At the r2SCAN+U level, Cs3WF7 (P4/mbm, no. 127) shows an avg. Bader charge (Cs) of 0.93 e, an avg. Bader charge (W) of 2.72 e and an avg. Bader charge (F) of -0.79 e.
At the r2SCAN+rVV10 level, CdIn4I6 (P4/mnc, no. 128) shows an avg. Bader charge (Cd) of 0.86 e, an avg. Bader charge (In) of 0.64 e and an avg. Bader charge (I) of -0.57 e.
At the r2SCAN level, HfIn (P4/mmm) shows an avg. Bader charge (Hf) of 0.79 e and an avg. Bader charge (In) of -0.79 e.
According to r2SCAN, La2PtCu (Pmc21) has an avg. Bader charge (La) of 1.33 e, an avg. Bader charge (Pt) of -1.72 e and an avg. Bader charge (Cu) of -0.93 e.
According to r2SCAN+U+rVV10, K3Fe2Br8 (P-1, no. 2) has an avg. Bader charge (K) of 0.87 e, an avg. Bader charge (Fe) of 1.34 e and an avg. Bader charge (Br) of -0.66 e.
At the r2SCAN level, Hf6Os7Al16 (Fm-3m) shows an avg. Bader charge (Hf) of 1.40 e, an avg. Bader charge (Os) of -5.21 e and an avg. Bader charge (Al) of 1.76 e.
At the r2SCAN+U level, AgHgNiF6 (C2/c, no. 15) shows an avg. Bader charge (Ag) of 1.27 e, an avg. Bader charge (Hg) of 1.33 e, an avg. Bader charge (Ni) of 1.51 e and an avg. Bader charge (F) of -0.69 e.
At the r2SCAN+rVV10 level, Cs4SrSn3Te9 (R3) shows an avg. Bader charge (Cs) of 0.78 e, an avg. Bader charge (Sr) of 1.49 e, an avg. Bader charge (Sn) of 0.78 e and an avg. Bader charge (Te) of -0.77 e.
At the r2SCAN level, Sm2Mn12P7 (P-6, no. 174) shows an avg. Bader charge (Sm) of 1.50 e, an avg. Bader charge (Mn) of 0.60 e and an avg. Bader charge (P) of -1.45 e.
According to r2SCAN, Mg2NiIn (P6_3/mmc, no. 194) has an avg. Bader charge (Mg) of 1.46 e, an avg. Bader charge (Ni) of -2.18 e and an avg. Bader charge (In) of -0.73 e.
According to r2SCAN, NdCoGe2 (Cmcm, no. 63) has an avg. Bader charge (Nd) of 1.54 e, an avg. Bader charge (Co) of -0.44 e and an avg. Bader charge (Ge) of -0.55 e.
At the r2SCAN level, LaCoIn (C2/m) shows an avg. Bader charge (La) of 1.20 e, an avg. Bader charge (Co) of -0.70 e and an avg. Bader charge (In) of -0.50 e.
According to r2SCAN+U, Li2AcUF8 (I-4, no. 82) has an avg. Bader charge (Li) of 0.92 e, an avg. Bader charge (Ac) of 2.49 e, an avg. Bader charge (U) of 2.40 e and an avg. Bader charge (F) of -0.84 e.
According to r2SCAN, Nb6C2N (P-3m1, no. 164) has an avg. Bader charge (Nb) of 0.93 e, an avg. Bader charge (C) of -1.90 e and an avg. Bader charge (N) of -1.77 e.
At the r2SCAN+rVV10 level, Y3SbS (Cmcm, no. 63) shows an avg. Bader charge (Y) of 1.36 e, an avg. Bader charge (Sb) of -2.17 e and an avg. Bader charge (S) of -1.92 e.
At the r2SCAN level, Pt5AlP (P4/mmm) shows an avg. Bader charge (Pt) of -0.50 e, an avg. Bader charge (Al) of 2.19 e and an avg. Bader charge (P) of 0.30 e.
At the r2SCAN+U level, Ca2TaMoO6 (P2_1/c, no. 14) shows an avg. Bader charge (Ca) of 1.60 e, an avg. Bader charge (Ta) of 2.98 e, an avg. Bader charge (Mo) of 1.98 e and an avg. Bader charge (O) of -1.36 e.
According to r2SCAN, Ba2Zn3GaGe4 (P-4m2, no. 115) has an avg. Bader charge (Ba) of 1.25 e, an avg. Bader charge (Zn) of 0.09 e, an avg. Bader charge (Ga) of 0.11 e and an avg. Bader charge (Ge) of -0.71 e.
At the r2SCAN+rVV10 level, LaTh3As4 (Cmmm, no. 65) shows an avg. Bader charge (La) of 1.56 e, an avg. Bader charge (Th) of 1.86 e and an avg. Bader charge (As) of -1.79 e.
At the r2SCAN level, Ni5Ir (Cmmm, no. 65) shows an avg. Bader charge (Ni) of 0.11 e and an avg. Bader charge (Ir) of -0.53 e.
According to r2SCAN+rVV10, C10H18OS4 (P21) has an avg. Bader charge (C) of 0.02 e, an avg. Bader charge (H) of 0.06 e, an avg. Bader charge (O) of -1.21 e and an avg. Bader charge (S) of -0.03 e.
According to r2SCAN+rVV10, BaSrZnAl (R3m, no. 160) has an avg. Bader charge (Ba) of 0.85 e, an avg. Bader charge (Sr) of 0.90 e, an avg. Bader charge (Zn) of -1.33 e and an avg. Bader charge (Al) of -0.43 e.
At the r2SCAN level, Cu7Ag (Fmmm) shows an avg. Bader charge (Cu) of 0.03 e and an avg. Bader charge (Ag) of -0.18 e.
At the r2SCAN level, W3Ni2N (P4_132, no. 213) shows an avg. Bader charge (W) of 0.80 e, an avg. Bader charge (Ni) of -0.38 e and an avg. Bader charge (N) of -1.65 e.